First-principles data

[SevenNet-0 (machine-learned potential)] Co7LiMn4Si4 (space group Immm, No. 71), close pair: pair binding energy (negative = bound) = 0.004 eV
[PET-OMAD-S (machine-learned potential)] VCo3 (space group Pm-3m), Zr substituting for V, 1 in 8: substitutional energy = 0.30 eV
[LDA] IrSrTi (space group P4/nmm, No. 129), substitutional vanadium on the Ti site, 1 in 8 (remark: doubtful: it includes the strain energy of another functional's geometry): substitutional energy = 0.81 eV
[HSE06] In2N3Sc (space group Cc, No. 9), point defect Mg_In (site 2 of 2), 1 in 12 (remark: doubtful: it includes the strain energy of another functional's geometry): substitutional energy = 0.63 eV
[r2SCAN+D3(BJ)] AsITe (space group P21/m, No. 11): volume = 32.9 Å^3/atom
[HSE06] SrInAlGe2 (space group P3m1), Sn substituting for Al, 1 in 9: substitutional energy = 0.68 eV
[HSE06] Ni2PdPt, thin (11-20)-oriented layer, about 8 Å thick: density of states within about 0.2 eV of the Fermi energy = 0.266 states/eV per atom, spin polarisation in the vicinity of the Fermi level = -24.70 %, maximum local spin moment = 1.266 μB
[LDA] BaSrTl4S4 (space group P2/m): mh* (harmonic average over directions) = 0.350 m0
[PBEsol] Hg2Ir3Mo2Ni (space group I4mm, No. 107): longitudinal sound speed in the polycrystalline material = 4.525 km/s, isotropic aggregate VS = 2.301 km/s, ΘD (elastic) = 309.5 K
[MACE-MPA-0 (machine-learned potential)] MgPb2S2Se (space group P-3m1, No. 164), neutral point defect Se_Pb, 24-atom cell, from the pure elements: defect formation energy = 1.98 eV
[HSE06] Ba3CaMg (space group Cmcm, No. 63), neutral point defect Ba_Ca, 30-atom cell, from the pure elements (remark: doubtful: it includes the strain energy of another functional's geometry): defect formation energy = 0.22 eV
[LDA] TlCdZrF7 (space group Cmcm), In substituting for Cd, 1 in 4 (remark: doubtful: it includes the strain energy of another functional's geometry): substitutional energy = 0.78 eV
[HSE06] SSe4Sr5 (space group I4/mmm, No. 139), (100) face, 6.5 Å film: computed band gap = 1.84 eV
[r2SCAN+SOC] Cu3Ge (tricopper germanide) (space group I4/mmm, No. 139) (remark: doubtful: it includes the strain energy of another functional's geometry): ΔEf = 0.04 eV atom⁻¹
[r2SCAN] Ti2TaGe (space group P4/mmm), In substituting for Ge, 1 in 8: length of lattice vector a = 3.347 Å, lattice parameter c = 5.919 Å, mean dopant–neighbour distance over the 10 closest atoms = 2.866 Å, lattice volume change on a per-atom basis = 1.451 %
[HSE12] Fr2ThAt6 (space group Fm-3m): computed max. energy gap near EF = 3.780 eV, computed gap between the highest occupied and lowest unoccupied levels = 3.780 eV
[HISS] Br6CaPb2, ultrathin sheet: VBM depth below vacuum = 7.95 eV
[r2SCAN] In4N5Sc (space group Cm, No. 8): me* = 0.15 m0
[HSE06] Cd3S2Se2Zn (space group Amm2, No. 38), (010) face, 15.8 Å film: computed min. direct gap = 1.855 eV
[PBEsol] AlCd2In3O8 (space group R-3m, No. 166) (remark: doubtful): average high-frequency dielectric constant = 4.762, n∞ (orientational average) = 2.182
[PBEsol] As4Hf3Ti (space group P3m1, No. 156): volume = 18.7 Å^3/atom
[r2SCAN] BiMg14Mn (space group P-6m2, No. 187), neutral point defect Mn_Mg (next to 10 Mg and 2 Mn), 32-atom cell: mean outward displacement of first-shell atoms from the defect site = -0.039 Å, maximum host-atom displacement = 0.085 Å
[r2SCAN+rVV10] IrLa2Ni4Sb3 (space group P-4m2, No. 115), neutral point defect V_La, 30-atom cell: density of states within about 0.4 eV of the Fermi energy = 0.908 states/eV per atom
[HSE06] NpOSe (space group P4/nmm, No. 129): maximum local spin moment = 2.756 μB
[PBEsol] Ag3Ca2Y4 (space group Amm2, No. 38): ΔEf = -0.13 eV atom⁻¹
[r2SCAN] Rb3Cd2Cl7 (space group I4/mmm): computed min. direct gap = 3.682 eV
[r2SCAN] anti-CdI2-type Ti2O (space group P-3m1), Pb substituting for Ti, 1 in 18: length of lattice vector a = 2.965 Å, lattice parameter c = 4.939 Å, mean dopant–neighbour distance over the 3 closest atoms = 2.553 Å, lattice volume change on a per-atom basis = 3.007 %
[r2SCAN] NaO3Ru (space group C2/m, No. 12): density of states within about 0.4 eV of the Fermi energy = 0.467 states/eV per atom
[r2SCAN] LaNi2ScSi2, thin (11-20)-oriented layer, about 8 Å thick (on the ordered crystal's own axes), with Y for the outermost La: electron work function = 4.07 eV
[HSE06] orthorhombic beryllium silicon nitride, point defect Ag_Si, 1 in 8: length of lattice vector a = 5.026 Å, lattice parameter b = 5.784 Å, lattice parameter c = 4.718 Å, mean dopant–neighbour distance over the 4 closest atoms = 2.066 Å, lattice volume change on a per-atom basis = 3.527 %
[optPBE-vdW] Mg2Pd3Pt (space group Cmmm, No. 65), (010) face, 6.1 Å film: electron work function = 4.61 eV
[PBEsol] H5MnRb3 (space group I4/mcm, No. 140), neutral point defect V_H (1-fold site), 36-atom cell, from the pure elements (remark: not the ground state): defect formation energy = 1.10 eV